{"formula": "NdYB2N4", "sg": "C2", "xc": "r²SCAN", "remark": "4f moments left out", "net magnetic moment μ [Bohr magnetons per atom]": 0.00}